| Crystal | Symmetry | Case | Functional | Cell parameter a [angstrom] | Cell parameter along the c axis [angstrom] | Crystallographic density D$_{x}$ [g/cm3] | Average nearest-neighbor distance [angstrom] | Shortest Co–X distance (X in the first shell) [angstrom] | Longest Co bond length in the first coordination shell [angstrom] |
|---|---|---|---|---|---|---|---|---|---|
| CoMnNi | P3m1 | +3% biaxial strain parallel to (0001) | GGA-PBEsol | 2.503 | 5.893 | 8.959 | 2.402 | 2.376 | 2.503 |